Compound & Symmetry & Case & Theory & Result \\
\hline
D019 WIr3 & P63/mmc & (0001) surface, 4.4 Å film & DFT-r2SCAN & mean distance to the closest neighbouring atom 2.562 Å; slab thickness d between the centres of the outermost atoms 2.107 Å; shortest nearest-neighbor distance 2.562 Å \\
Ta2W2O11 & R-3m & sheet, 2 layers & r2SCAN+D3(BJ) & mean distance to the closest neighbouring atom 1.811 Å; distance between the outermost atomic planes 17.52 Å; average layer-to-layer distance 8.367 Å \\
Ti2Pd2GaBi & I-42d & (110) surface, 8.6 Å film & DFT-r2SCAN & mean distance to the closest neighbouring atom 2.533 Å; slab thickness d between the centres of the outermost atoms 7.290 Å; shortest nearest-neighbor distance 2.450 Å \\
tetragonal Ca₂YZn₃ & P4/mmm & (110) slab, 10.1 Å thick film & DFT-r2SCAN & mean distance to the closest neighbouring atom 2.979 Å; slab thickness d between the centres of the outermost atoms 7.996 Å; shortest nearest-neighbor distance 2.908 Å \\
KClF6 & R-3 & (11-20) surface, 3.7 Å film & DFT-r2SCAN & mean distance to the closest neighbouring atom 1.913 Å; slab thickness d between the centres of the outermost atoms 2.596 Å; shortest nearest-neighbor distance 1.783 Å \\
tetragonal LaIr₂Ge₂ & P4/nmm & (100) slab, 8.5 Å thick film & DFT-r2SCAN & mean distance to the closest neighbouring atom 2.585 Å; slab thickness d between the centres of the outermost atoms 6.724 Å; shortest nearest-neighbor distance 2.421 Å \\
SrRhAuGa2 & P4/nmm & (110) surface, 8.7 Å film & DFT-r2SCAN & mean distance to the closest neighbouring atom 2.640 Å; slab thickness d between the centres of the outermost atoms 6.904 Å; shortest nearest-neighbor distance 2.396 Å \\
monoclinic Sr₅S₄Se & C2/m & (100) slab, 6.1 Å thick film & DFT-HSE06 & mean distance to the closest neighbouring atom 2.758 Å; slab thickness d between the centres of the outermost atoms 4.542 Å; shortest nearest-neighbor distance 2.712 Å \\
monoclinic Ga₂NP & Cm & (010) slab, 7.0 Å thick film & DFT-HSE06 & mean distance to the closest neighbouring atom 2.002 Å; slab thickness d between the centres of the outermost atoms 6.424 Å; shortest nearest-neighbor distance 1.849 Å \\
Co2TlSe2 & I4/mmm & (101) surface, 3.6 Å film & DFT-PBEsol & mean distance to the closest neighbouring atom 2.451 Å; slab thickness d between the centres of the outermost atoms 3.042 Å; shortest nearest-neighbor distance 2.237 Å \\
Ag3In2Sb2 & P-1 & - & DFT-r2SCAN & mean distance to the closest neighbouring atom 2.813 Å; average distance from Ag to its 7 nearest neighbors 2.887 Å \\
Ag₃CuAl₂ & - & (110)-cut slab, around 9 Å in thickness, indices relative to the ordered structure's axes, outermost Ag exchanged for Pt & DFT-PBEsol & mean distance to the closest neighbouring atom 2.532 Å; distance between the outermost atomic planes 6.630 Å; minimum distance d_min from a substitution site to any atom in the rest of the slab 2.371 Å \\
orthorhombic CaMg₂Ir & Cmcm & (001) slab, 12.0 Å thick film & DFT-r2SCAN & mean distance to the closest neighbouring atom 2.747 Å; slab thickness d between the centres of the outermost atoms 10.94 Å; shortest nearest-neighbor distance 2.661 Å \\
orthorhombic Y₃GaSe₂ & Immm & (010) slab, 11.5 Å thick film & DFT-r2SCAN & mean distance to the closest neighbouring atom 2.852 Å; slab thickness d between the centres of the outermost atoms 9.054 Å; shortest nearest-neighbor distance 2.766 Å \\
tetragonal Hf₄VC₅ & I4/mmm & (001) slab, 11.2 Å thick film & DFT-r2SCAN & mean distance to the closest neighbouring atom 2.202 Å; slab thickness d between the centres of the outermost atoms 9.029 Å; shortest nearest-neighbor distance 2.156 Å \\
trigonal Li₃LaAs₂ & P3̄m1 & (101̄0) slab, 11.2 Å thick film & DFT-HSE06 & mean distance to the closest neighbouring atom 2.600 Å; slab thickness d between the centres of the outermost atoms 10.04 Å; shortest nearest-neighbor distance 2.388 Å \\